Compound & Symmetry & Method & Result \\
\hline
N$_{3}$ZnZr$_{6}$ & P2$_{1}$/m & DFT (r2SCAN) & states at the Fermi level 0.44 per eV per atom \\
C26H22Br2N2O2 & P-1 & r2SCAN+rVV10 & distance to the next valence band 0.12 eV \\